First-principles data

Y2RuSi (Amm2) by HISS => calculated band gap 0.00 eV
La2Y3Ta2O12 (C2/m) by r2SCAN+D3(BJ)-ATM (remark: doubtful: a missing or small moment may come from starting with too little spin, or none) => calculated band gap 0.00 eV
ordered GeSe0.5Te0.5 (R3m) by mBEEF => calculated band gap 0.38 eV
B2NP (P-4m2), +2.4% biaxial strain in (110), no Poisson relaxation by PBEsol => calculated band gap 0.93 eV
TiHgSe2 (R3m), lattice fixed to that of ZrHgSe2 by PBEsol => calculated band gap 0.00 eV
Cs3K3TeS2Se3 (R3) by HISS => calculated band gap 2.29 eV
ordered Sn0.25Si0.25Ge0.5 (P-4m2), pressure: 0.5 GPa by LDA => calculated band gap 0.00 eV
ordered ScTaSn0.75Ge0.25 (I4mm) by PBEsol => calculated band gap 0.00 eV